First-principles data

DD-RSH-CAM run on cubic gallium monophosphide, interstitial Fe finished: dNN(Fe–P) at q = +2 = 2.40 angstrom, dNN(Fe–P) at q = +1 = 2.36 angstrom, dNN(Fe–Ga) at q = 0 = 2.49 angstrom